According to PBEsol, SbAsI₆ in R3 (remark: doubtful: it includes the strain energy of another functional's geometry) has an energy of mixing ΔE_mix (reference states: SbI₃ and AsI₃, both in space group R3̄) of 3.476 meV/atom.